Ag8SF6 [R-3] | B3LYP+SOC | volume 17.5 Å³ per atom